Simulation summary

intermetallic CrPt$_{4}$ [I4/m, no. 87] by SevenNet-l3i5 (machine-learned potential) (remark: not the ground state) => bulk elastic modulus 208 GPa
silver gallium selenide (AgGaSe$_{2}$) [Pmn2$_{1}$, no. 31] by PET-OMat-S (machine-learned potential) => energy relative to the ordered I$\bar{4}$2d structure 72.95 meV per atom